DFT results

BiVO4 in Cmcm was studied in r²SCAN shifted to the HSE06 gap + SOC, where its onset of direct absorption at 1 per μm equals 3.17 eV, its theoretical onset above band gap equals 0.16 eV, its onset of direct absorption at 10 per μm equals 3.64 eV, its direct absorption at 589 nm equals 0.00 per μm and its efficiency of an ideal solar cell 0.5 μm thick by direct absorption equals 3.1 %. Within r²SCAN+rVV10, Y3Zr2Sb3 in P6_3/mcm (remark: metallic, and in good metals electrons carry most of the heat) is found to have a bulk over shear modulus of 1.68, a longitudinal sound speed of 4.85 km/s, a transverse sound speed of 2.80 km/s, a mean sound speed of 3.10 km/s, a Debye temperature of 316 K and a minimum lattice thermal conductivity of 0.68 W/(m K).